ZrSnS2Te2 [Cm], neutral Zr interstitial, 24-atom cell by hybrid DFT (HSE06) → calculated energy of the lowest unoccupied state relative to the highest occupied state 0.000 eV